Calculated properties

Formula	Case	Functional	Remark	Result
Ru(0001) with 8.9 F per nm² on its terrace	etch step *RuF3 + *F → RuF4(g) (the Ru is an adatom, and takes F from the terrace), 1.01 nm² cell	RPBE//r2SCAN+rVV10	not checked against measurements; the open-shell product is less sure	ΔE to the separated products 0.84 eV
the reaction Al(CH3)2Cl* → Al(CH3)2* + Cl* on Mo(111)	-	RPBE//rev-vdW-DF2	this method puts whole depositions too far uphill	surface reaction energy ΔE, each adsorbate in its own cell -0.05 eV